Pd7YP2 (I4/mmm, tetragonal) by r²SCAN => C_abs/V of a small sphere in water (400–700 nm) 15 μm²/μm³, C_abs/V of a small sphere in water (700–1350 nm) 5.8 μm²/μm³
Zn2Si2AsP3 (C2, monoclinic) by r²SCAN => splitting of the top two valence bands 0.07 eV
RbNaSeO4 (P63) by r²SCAN => splitting of the top two valence bands 0.00 eV
InAu4Pd3 (Immm, orthorhombic) by r²SCAN => ε″ (interband, 0.5 eV) 59, ε″ (interband, 0.75 eV) 33, ε″ (interband, 1 eV) 26, ε″ (interband, 1.25 eV) 19, ε″ (interband, 1.5 eV) 16, ε″ (interband, 2 eV) 16
C6H4LiNO3 (C2/c, monoclinic) by r2SCAN+rVV10 => elastic tensor component C46 0.2 GPa
AuCuCs2I6 (I4/mmm, tetragonal) by r2SCAN+rVV10 => bulk modulus K 16 GPa
In4Ba5Te4S7 (Imm2, orthorhombic) by r2SCAN+rVV10 => 5p-projected electron count per Ba site in the occupied bands 6.0, Ba 5p-band center vs. VBM (occupied states) -12.57 eV, 5s-projected electron count per In site in the occupied bands 1.0, In 5s-band center vs. VBM (occupied states) -6.17 eV, 5p-projected electron count per In site in the occupied bands 1.7, 5s-projected electron count per Te site in the occupied bands 1.7
ScZrFeRu (F-43m) by r²SCAN => DOS at EF 0.46 per eV per atom
C15H14F3N3O3 (P-1, triclinic) by r2SCAN+rVV10 => electron effective mass along a 3.1 m0
PaCsGeO5 (C2/c, monoclinic) by r²SCAN => 4s-projected electron count per Ge site in the occupied bands 0.6, Ge 4s-band center vs. VBM (occupied states) -6.73 eV, 4p-projected electron count per Ge site in the occupied bands 1.0, Ge 4p-band center vs. VBM (occupied states) -3.47 eV, 2p-projected electron count per O site in the occupied bands 4.8, O 2p-band center vs. VBM (occupied states) -1.80 eV
V3PtO9 (C2/c, monoclinic) by HSE => max abs(m) in V atomic spheres 0.26 μ_B, max abs(m) in Pt atomic spheres 0.20 μ_B
Tl2CsSbBr6 (R3, rhombohedral) by r2SCAN+rVV10 => average volume per atom 40 Å3/atom